DFT results

RPBE on rescaled r2SCAN geometries run on W (Pm-3n), bound vacancy–bromine pair, the lowest of the inequivalent W sites, vacancies in equilibrium, under 1 bar of Br2, if no compound forms (remark: not checked against measurements) finished: base-10 logarithm of the solid solubility of bromine at 100 °C in atoms per matrix atom = -74.4, base-10 logarithm of the solid solubility of bromine at 400 °C in atoms per matrix atom = -43.1, base-10 logarithm of the solid solubility of bromine at 800 °C in atoms per matrix atom = -28.5
r2SCAN+rVV10 on rescaled r2SCAN geometries run on Cu (Fm-3m), Br(i) center, under 1 bar each of HBr and H2, if no compound forms (remark: not checked against measurements; the small cell strains the interstitial, raising its energy) finished: base-10 logarithm of the solid solubility of bromine at 100 °C in atoms per matrix atom = -87.4, base-10 logarithm of the solid solubility of bromine at 400 °C in atoms per matrix atom = -50.1, base-10 logarithm of the solid solubility of bromine at 800 °C in atoms per matrix atom = -32.6